- CH$_2$CCHCCH(ads) → CH$_2$CCHCC(ads) + H(ads) on Al/Cu-terminated η2-CuAl(001) in the b < c < a axis setting: optB88-vdW//rev-vdW-DF2 (remark: not checked against measurements) ΔE$_r$ (each adsorbed species calculated separately) 0.14 eV